First-principles data

An ordered monolayer of the thiol C10H5F17S (R-SH → RS* + H*, R = 1H,1H,2H,2H-perfluorodecyl, H* on a surface anion) on bare α-Al<sub>2</sub>O<sub>3</sub>(0001) slab (2-molecule cell, 3.41 molecules/nm²) was studied in BEEF-vdW on rev-vdW-DF2 geometries (remark: not checked against measurements), where its grafting energy per molecule from the vapour onto the ungrafted surface (favourable when negative) equals -1.93 eV.
An ordered monolayer of the phosphonic acid C6H7O3P (R-PO(OH)2 → RPO3H* + H*, R = phenyl, H* on a surface anion) on adsorbate-free monoclinic HfO<sub>2</sub>(-111) surface (2-molecule cell, 4.58 molecules/nm²) was studied in BEEF-vdW on rev-vdW-DF2 geometries (remark: not checked against measurements; a proton has passed between the heads, so the equation gives their average form), where its grafting energy per molecule from the vapour onto the ungrafted surface (favourable when negative) equals -2.01 eV.
An ordered monolayer of the carboxylic acid C7H6O2 (R-COOH → RCOO* + ½ H2, R = phenyl) on bare Ru(0001) surface (2-molecule cell, 4.54 molecules/nm²) was studied in optB88-vdW on rev-vdW-DF2 geometries (remark: not checked against measurements), where its grafting energy per molecule from the vapour onto the ungrafted surface (favourable when negative) equals -1.89 eV.
An ordered monolayer of the phosphonic acid C6H2F5O3P (R-PO(OH)2 → RPO3H* + ½ H2, R = pentafluorophenyl) on bare Cu(111) surface (1-molecule cell, 2.6 molecules/nm²) was studied in rev-vdW-DF2 (remark: not checked against measurements), where its grafting energy per molecule from the vapour onto the ungrafted surface (favourable when negative) equals -1.27 eV, its area-normalized reaction energy with respect to the uncoated substrate and the vapor (negative values favorable) equals -3.3 eV/nm² and its substrate workfunction (WF) before SAM deposition equals 5.08 eV.
Within optB88-vdW on rev-vdW-DF2 geometries, an ordered monolayer of the thiol C6H6S (R-SH → RS* + ½ H2, R = phenyl) on bare Mo(110) surface (1-molecule cell, 3.58 molecules/nm²) (remark: not checked against measurements) is found to have a grafting energy per molecule from the vapour onto the ungrafted surface (favourable when negative) of -2.89 eV.
An ordered monolayer of the carboxylic acid C13H10O2 (R-COOH → RCOO* + H*, R = biphenyl-4-yl, H* on a surface anion) on bare anatase TiO2(101) (3.45 molecules per nm², 2 per cell) was studied in BEEF-vdW on rev-vdW-DF2 geometries (remark: not checked against measurements; protons moved, so the layer isn't quite the equation's product), where its grafting energy per molecule from the vapour onto the ungrafted surface (favourable when negative) equals -1.46 eV.
An ordered monolayer of the amine C4H11N (R-NH2 → RNH2*, R = butyl) on bare Co(0001) surface (1-molecule cell, 3.81 molecules/nm²) was studied in rev-vdW-DF2 (remark: not checked against measurements), where its grafting energy per molecule from the vapour onto the ungrafted surface (favourable when negative) equals -1.08 eV, its area-normalized reaction energy with respect to the uncoated substrate and the vapor (negative values favorable) equals -4.1 eV/nm² and its substrate workfunction (WF) before SAM deposition equals 5.23 eV.
Within optB88-vdW on rev-vdW-DF2 geometries, an ordered monolayer of the phosphonic acid C12H27O3P (R-PO(OH)2 → RPO3* + H2, R = dodecyl) on bare W(110) surface (1-molecule cell, 4.72 molecules/nm²) (remark: not checked against measurements) is found to have a grafting energy per molecule from the vapour onto the ungrafted surface (favourable when negative) of -4.88 eV.
Within r2SCAN+rVV10 on rev-vdW-DF2 geometries, an ordered monolayer of the thiol C4H10S (R-SH → RS* + H*, R = butyl, H* on a surface anion) on clean Cu<sub>2</sub>O(111) surface (3-molecule cell, 4.84 molecules/nm²) (remark: not checked against measurements; a non-stoichiometric surface may be more stable; the molecules pull a cation off the surface, and may etch it) is found to have a grafting energy per molecule from the vapour onto the ungrafted surface (favourable when negative) of -2.07 eV.
Within rev-vdW-DF2, an ordered monolayer of the silanetriol C2H8O3Si (O-H* + R-Si(OH)3 → O-Si(OH)2R* + H2O, R = ethyl) on α-quartz SiO2(0001) with 9.7 geminal silanols per nm² (4.87 molecules per nm², 1 per cell) (remark: not checked against measurements; the silanes aren't cross-linked) is found to have a grafting energy per molecule from the vapour onto the ungrafted surface (favourable when negative) of -0.53 eV and an area-normalized reaction energy with respect to the uncoated substrate and the vapor (negative values favorable) of -2.6 eV/nm².
An ordered monolayer of the thiol C18H38S (R-SH → RS* + ½ H2, R = octadecyl) on bare Au(111) surface (2-molecule cell, 5.49 molecules/nm²) was studied in BEEF-vdW on rev-vdW-DF2 geometries (remark: not checked against measurements; without the metal adatoms that real thiolates bind; without the herringbone reconstruction), where its grafting energy per molecule from the vapour onto the ungrafted surface (favourable when negative) equals -0.98 eV.
Within rev-vdW-DF2, an ordered monolayer of the phosphonic acid C10H6F17O3P (R-PO(OH)2 → RPO3H* + ½ H2, R = 1H,1H,2H,2H-perfluorodecyl) on bare TiN(100) (3.2 molecules per nm², 2 per cell) (remark: not checked against measurements) is found to have a grafting energy per molecule from the vapour onto the ungrafted surface (favourable when negative) of -3.67 eV, an area-normalized reaction energy with respect to the uncoated substrate and the vapor (negative values favorable) of -11.8 eV/nm² and a substrate workfunction (WF) before SAM deposition of 3.18 eV.